Simulation summary

Compound & Symmetry & Functional & Remark & Result \\
\hline
rubidium beryllium manganese sulfide RbBeMnS3 & Cmcm, orthorhombic & r²SCAN shifted to the HSE06 gap & - & calculated blueshift of the absorption onset from the bandgap 1.01 eV; threshold energy for direct absorption of 10 per micrometer 2.33 eV; direct-transition absorption coefficient α(589 nm) 0.28 per μm; η_max of an ideal 0.5 μm thick solar cell (direct transitions only) 14.1 % \\
ScZr2Fe intermetallic & Immm, orthorhombic & r²SCAN + SOC & - & magnetocrystalline anisotropy K 0.24 MJ/m³; magnetic anisotropy ΔE 0.12 meV per magnetic atom \\
YPdP & Pnma & DFT-r2SCAN & metallic, and in good metals electrons carry most of the heat & bulk/shear modulus ratio 1.92; compressional wave velocity 5.46 km s⁻¹; transverse wave speed c_T 3.03 km s⁻¹; average sound velocity 3.37 km s⁻¹; Debye temperature 383 K; κ_min 0.93 W/mK \\
Sr3Rh4Sn13 & Pm-3n & DFT-r2SCAN & - & bulk modulus B_0 76 GPa \\
YMgSn intermetallic & I4/mmm, tetragonal & DFT-r2SCAN & - & average Bader charge of Y 1.54 e; average Bader charge of Mg 1.14 e; average Bader charge of Sn -2.65 e \\
K2U3O8(TeO3)2 & P-1 & r²SCAN shifted to the HSE06 gap & - & n(0) 1.90; high-frequency relative permittivity 3.61; RI at 589 nm 1.95; long-wavelength birefringence 0.115; birefringence at 589 nm 0.126; Abbe number (ν_d) 26 \\
C6H14CuN4O12 & P-1 & r²SCAN+rVV10 & - & total magnetic moment per atom 0.03 μB per atom \\
VNi9Sn2 intermetallic & P4/mmm, tetragonal & DFT-r2SCAN & - & shear modulus μ 91.4 GPa; Young's modulus 238 GPa; transverse contraction ratio 0.30; ρ 9.44 g/cm^3; incompressibility K 201 GPa; universal anisotropic index 0.37 \\